When interstitial F at a Σ11 (113)[1-10] symmetric tilt grain boundary in C1-structured CoSi2 (0.94 nm² per solute atom) is calculated with r2SCAN (remark: not checked against measurements; it's nearly two separate defects in one place), the segregation energy from its most stable form, which pushes one Co off its site into an interstice, in bulk CoSi2 (negative if bound) (most stable site) is -1.76 eV.